* ZrMgTe2 [P63/mmc, no. 194]: DFT (PBEsol) theoretical smallest valence-to-conduction band gap at the same k-point 0.436 eV
* Mg6SSe4Te [P3m1]: DFT (PBEsol) hole eff. mass (directional harmonic avg.) 0.493 m_e